DFT results

collision theory for hard spheres 5 Å across run on the gas-phase insertion TaCl5 + GeH2 → Ta(GeH2Cl)Cl4 (remark: not checked against measurements; no saddle was found, and the real rate may be far lower; may be far slower at low pressure) finished: log10 k∞ at 100 °C (upper limit, k∞ in cm³ molecule⁻¹ s⁻¹) = -9.6, log10 k∞ at 200 °C (upper limit, k∞ in cm³ molecule⁻¹ s⁻¹) = -9.5, log10 k∞ at 300 °C (upper limit, k∞ in cm³ molecule⁻¹ s⁻¹) = -9.5, log10 k∞ at 400 °C (upper limit, k∞ in cm³ molecule⁻¹ s⁻¹) = -9.4